formula & space group & case & theory & remark & result & lab value \\
\hline
CoCu & P$\bar{6}$m2 & (11$\bar{2}$0) slab, 4.9 Å film & RPBE & doubtful: it includes the strain energy of another functional's geometry & surface energy 1.67 J m⁻² & - \\
AlB3N2P2 & Imm2 & - & PET-OMat-S (machine-learned potential) & - & G$_{Hill}$ 27.51 GPa; Young's modulus (Voigt–Reuss–Hill average) 66.21 GPa; Poisson's ratio (Voigt–Reuss–Hill average) 0.203; longitudinal acoustic velocity (polycrystalline average) 5.923 km s⁻¹; speed of sound (shear waves, polycrystal) 3.615 km s⁻¹; θ$_{D}$ from elastic constants 484.9 K & - \\
β-Si$_{3}$N$_{4}$ & - & - & DFT-LDA & - & a-axis lattice constant 7.577 Å; unit-cell parameter c 2.893 Å; theoretical density 3.239 g/cm3; average nearest-neighbor distance 1.725 Å; closest atom–atom distance 1.722 Å & a = 7.608, c = 2.91 Å (β), density = 3.1 g/cm³ (β, ceramic, hot-pressed) \\
Al$_{3}$GaSb$_{4}$ & P$\bar{4}$3m & - & DFT-LDA & doubtful: it includes the strain energy of another functional's geometry & energy of mixing ΔE$_{mix}$ (reference states: GaSb and AlSb, both in space group F$\bar{4}$3m) 3.131 meV/atom & - \\
Al2Cu & P-3m1 & Zn substituting for Al, 1 in 18 & DFT (PBEsol) & - & density of electronic states g(E) within roughly 0.4 eV on either side of the Fermi level 0.274 states/eV per atom & - \\
SnSSe & - & nanosheet & DFT (PBEsol) & - & directionally averaged hole effective mass (harmonic mean) 0.340 m_e & - \\
MoSSe & P$\bar{6}$m2 & Bi on the Mo site (next to 6 Se), 1 in 8 & DFT-LDA & doubtful: it includes the strain energy of another functional's geometry & substitution energy E$_{sub}$ 5.97 eV & - \\
Mo$_{2}$SBr$_{2}$ & Cmcm & Cl on the Br site (2-fold site), 1 in 12 & r²SCAN+D3(BJ) & - & a-axis lattice constant 17.32 Å; lattice parameter b 6.616 Å; unit-cell parameter c 11.95 Å; mean dopant-site bond length (CN = 2) 2.531 Å; volumetric strain based on volume per atom -0.649 % & - \\
In$_{4}$Al$_{3}$GaSe$_{12}$ & R3 & neutral In vacancy (site 3 of 4), 40-atom cell & HSE03 & doubtful & total magnetization of the cell 3 μ_B; largest local spin magnetic moment μ$_{spin}$ 0.307 μ_B & - \\
NaGeNO & Pca21 & - & MACE-MPA-0+D3(BJ) (machine-learned potential) & - & average volume per atom 13.0 Å3/atom & - \\
BeZn$_{2}$S$_{3}$ & P3m1 & (11$\bar{2}$0) slab, 7.3 Å film & rSCAN & - & electron affinity 3.02 eV & - \\
fluorite SrF2 & Fm-3m & - & HSE06@PBE & - & computed electronic band gap 9.40 eV & - \\
In$_{3}$GaN$_{4}$ & Cm & (010) slab, 8.6 Å film & optB88-vdW & - & ionization potential 5.49 eV & - \\
MgGePb$_{2}$N$_{4}$ & I$\bar{4}$ & - & DFT-LDA & - & density of electronic states g(E) within roughly 0.4 eV on either side of the Fermi level 0.204 states/eV per atom & - \\
D03 Fe$_{3}$Ga & - & (110) slab, 8.0 Å film & DFT-LDA & - & net magnetic moment μ 1.60 μB per atom & - \\
HfVS4 & P-3m1 & Ta substituting for Hf, 1 in 4 & PET-OMat-S (machine-learned potential) & doubtful: it includes the strain energy of another functional's geometry & substitution energy E$_{sub}$ 1.27 eV & - \\